DFT results

1. NaLi2BiCl6 (No. 146): GGA-PBEsol hole conductivity effective mass (directional harmonic mean) 2.093 m₀, Hill-averaged shear modulus GH 10.24 GPa, Hill-averaged Young's modulus 26.79 GPa, C11 39.54 GPa, C12 19.48 GPa
2. ordered Li3Sb0.5As0.5 (No. 129), 2 + 2 superlattice: GGA-PBEsol hole conductivity effective mass (directional harmonic mean) 0.309 m₀, Hill-averaged shear modulus GH 29.77 GPa, Hill-averaged Young's modulus 70.40 GPa, Poisson's ratio νH in the Hill approximation 0.182, longitudinal wave speed cL in a polycrystal 4.945 km s⁻¹, polycrystalline transverse sound velocity 3.083 km s⁻¹
3. Cu2O3 (Fdd2): r²SCAN (remark: doubtful) hole conductivity effective mass (directional harmonic mean) 5.656 m₀
4. ordered ZnSe0.8Te0.2 (No. 160): r²SCAN hole conductivity effective mass (directional harmonic mean) 0.314 m₀
5. Ca3GeN3 (No. 148): r²SCAN hole conductivity effective mass (directional harmonic mean) 1.279 m₀
6. Cs3AgMoWO8 (No. 156): mTASK (remark: doubtful) hole conductivity effective mass (directional harmonic mean) 7.295 m₀
7. Sr4CdHgP2As2 (Pm): MN12-L hole conductivity effective mass (directional harmonic mean) 0.141 m₀
8. Y2BiSbTe6 (Pm): r²SCAN hole conductivity effective mass (directional harmonic mean) 0.405 m₀
9. Pb4GeSe2Te3 (No. 160): DFT-LDA (remark: doubtful) hole conductivity effective mass (directional harmonic mean) 0.111 m₀
10. Ca3MgPNI2 (No. 6): r2SCAN+rVV10 (remark: doubtful) hole conductivity effective mass (directional harmonic mean) 0.732 m₀
11. CsKAuBi (No. 40): GGA-PBEsol (remark: doubtful) hole conductivity effective mass (directional harmonic mean) 0.995 m₀
12. K3PS4 (I-43m): TASK hole conductivity effective mass (directional harmonic mean) 1.620 m₀
13. CdAt2 (No. 166): AM05 (remark: doubtful) hole conductivity effective mass (directional harmonic mean) 0.761 m₀
14. ordered In0.5Al0.25Ga0.25S0.5Se0.5 (No. 6): PBEsol+D3(BJ) hole conductivity effective mass (directional harmonic mean) 0.376 m₀
15. HfSnS4 (No. 82): GGA-PBEsol hole conductivity effective mass (directional harmonic mean) 1.011 m₀, Hill-averaged shear modulus GH 6.45 GPa, Hill-averaged Young's modulus 16.16 GPa, C11 17.01 GPa, C12 2.55 GPa
16. ordered Sc0.25Ga0.5Al0.25N (No. 115): optB88-vdW hole conductivity effective mass (directional harmonic mean) 0.907 m₀, Hill-averaged shear modulus GH 71.88 GPa, Hill-averaged Young's modulus 188.8 GPa, C11 319.3 GPa, C12 52.81 GPa